Calculations on vanadium replacing Si in 4H-CSi (lattice site of multiplicity 2 and Wyckoff letter a, bonded to 4 C, bond lengths averaging 1.88 Å) with r2SCAN with HSE06 band edges (remark: this method missed its lab check) yield a maximum stable charge state of 1 e and a lower limit of the stable charge states of -1 e.
With r2SCAN with HSE06 band edges, we obtain for an interstitial Mo atom in alpha-quartz GeO2 (remark: a lower state may be missing; the carriers may be the host's own; a charge may not be stable) a maximum stable charge state of 6 e.
Calculations on Rh on Ga's site in wurtzite GaN (P63mc) with DD-RSH-CAM yield a maximum stable charge state of 2 e and a lower limit of the stable charge states of -1 e.
With r2SCAN with HSE06 band edges, we obtain for interstitial Al in GeSi3 (P-4m2) (an ordered alloy) (remark: a further charge may be stable; a lower state may be missing; this method missed its lab check) a maximum stable charge state of 1 e and a lower limit of the stable charge states of 0.00 e.